Calculated properties

When the gas-phase reaction Hf(CH3O)(MeCp)2(CH3) + cyclo[NHSiH2NHSiH2] → Hf(cyclo[NSiH2NHSiH2])(CH3O)(MeCp)2 + CH4 (second reactant: a molecular model of a silazane ring of two Si; surface modeled: silicon nitride) is calculated with ωB97X-D3(BJ) (remark: a structure keeps a stray imaginary mode), the molar reaction entropy ΔrS at T = 298 K and p = 1 bar is -44.3 J/(mol K) and the zero-point energy difference (products minus reactants) is 0.3 kJ mol⁻¹.